[DFT (LDA)] rutile TiO₂ with 2 Ti replaced by Sc and 1 oxygen vacancy in a supercell of 8 formula units, lowest arrangement found, (101) film clamped to the lattice of RuO2, space group P1 (remark: not checked against measurements; the film keeps a shear from its dopants' order): in-plane strain imposed via the basal lattice parameter (positive = tensile) = -3.60 %, imposed in-plane lattice strain via the c-axis length (+ = tensile) = 1.79 %